DFT results

YSbSe$_{3}$ (P2$_{1}$/m), Te incorporated on the Sb sublattice, in the growth that favours it most | r2SCAN+rVV10 with HSE06 band edges | formation energy with Fermi level at valence band top (charge +1): 0.36 eV | formation energy with Fermi level at valence band top (charge 0): 1.00 eV | formation energy with Fermi level at valence band top (charge -1): 1.66 eV
C$_{2}$H$_{10}$As$_{2}$N$_{2}$O$_{4}$ (C2/c), S incorporated on the O sublattice, site 8f at 0.2 0.1 0.2, in equilibrium with the phases into which the crystal would decompose | r2SCAN+rVV10 with HSE06 band edges (remark: further charges may be stable) | formation energy with Fermi level at valence band top (charge +1): -0.31 eV | formation energy with Fermi level at valence band top (charge 0): 0.34 eV
Na$_{4}$MgTeO$_{6}$ (C2), missing Na atom, site 2a at 0 0 0, in the growth that favours it most | r2SCAN with HSE06 band edges (remark: further charges may be stable) | formation energy with Fermi level at valence band top (charge +1): 2.09 eV | formation energy with Fermi level at valence band top (charge 0): 1.52 eV | formation energy with Fermi level at valence band top (charge -1): 3.20 eV
Li$_{2}$Mg$_{2}$(SO$_{4}$)$_{3}$ (Pbcn), F incorporated on the O sublattice, site 8d at 0.06 0.45 0.64, in the growth that favours it most | r2SCAN with HSE06 band edges | formation energy with Fermi level at valence band top (charge +1): -1.45 eV | formation energy with Fermi level at valence band top (charge 0): 1.11 eV | formation energy with Fermi level at valence band top (charge -1): 4.99 eV
CuAlSeS (I2$_{1}$2$_{1}$2$_{1}$), missing Cu atom, in the growth that favours it most | r2SCAN with HSE06 band edges | formation energy with Fermi level at valence band top (charge 0): 0.77 eV | formation energy with Fermi level at valence band top (charge -1): 0.92 eV
Cu$_{3}$P$_{4}$S$_{3}$Br$_{3}$ (Pnma), missing S atom, site 4c at 0.44 0.25 0.38, in equilibrium with the phases into which the crystal would decompose | r2SCAN with HSE06 band edges | formation energy with Fermi level at valence band top (charge 0): 1.17 eV | formation energy with Fermi level at valence band top (charge -1): 3.14 eV | formation energy with Fermi level at valence band top (charge -2): 5.65 eV
Ba$_{2}$Mg(BO$_{3}$)$_{2}$ (R-3m), missing O atom, in the growth that favours it most | r2SCAN with HSE06 band edges | formation energy with Fermi level at valence band top (charge +2): -3.96 eV | formation energy with Fermi level at valence band top (charge +1): -1.38 eV | formation energy with Fermi level at valence band top (charge 0): 1.92 eV | formation energy with Fermi level at valence band top (charge -1): 7.10 eV | formation energy with Fermi level at valence band top (charge -2): 12.51 eV
C$_{9}$H$_{5}$CrNO$_{4}$ (P2$_{1}$/c), missing N atom, in equilibrium with the phases into which the crystal would decompose | r2SCAN+rVV10 with HSE06 band edges | formation energy with Fermi level at valence band top (charge +1): 2.27 eV | formation energy with Fermi level at valence band top (charge 0): 2.19 eV | formation energy with Fermi level at valence band top (charge -1): 3.75 eV
ordered Ge$_{0.1875}$Si$_{0.8125}$ (P1), In incorporated on the Ge sublattice, site 1a at 0.5 0.82 0.06, in the growth that favours it most | r2SCAN with HSE06 band edges | formation energy with Fermi level at valence band top (charge 0): 1.57 eV | formation energy with Fermi level at valence band top (charge -1): 1.65 eV
CaCuAs (P63/mmc), Tb on Ca's site, in the growth that favours it most | r2SCAN with HSE06 band edges | formation energy with Fermi level at valence band top (charge +1): 0.80 eV | formation energy with Fermi level at valence band top (charge 0): 1.19 eV
calcium dihydrogen pyrophosphate (C2/c), Cl incorporated on the O sublattice, site 8f at 0.19 0.17 0.17, in the growth that favours it most | r2SCAN with HSE06 band edges | formation energy with Fermi level at valence band top (charge +1): -1.33 eV | formation energy with Fermi level at valence band top (charge -1): 7.31 eV
chalcopyrite-type zinc tin antimonide, missing Sn atom, in the growth that favours it most | r2SCAN+rVV10 with HSE06 band edges (remark: further charges may be stable) | formation energy with Fermi level at valence band top (charge 0): 1.35 eV | formation energy with Fermi level at valence band top (charge -1): 2.28 eV | formation energy with Fermi level at valence band top (charge -2): 2.76 eV | formation energy with Fermi level at valence band top (charge -3): 3.37 eV | formation energy with Fermi level at valence band top (charge -4): 4.21 eV